compound  case  theory  remark  C_Q(¹⁷O) [MHz]
InGaZnO$_4$ in a low-density amorphous state at 4.75 g/cm³  O atom (bonded to 2 In and 1 Ga at 1.84 to 2.13 Å), defect-free, quenched sample 3  r2SCAN with semicore states  such values missed their lab check; a learned potential made the glass  5.12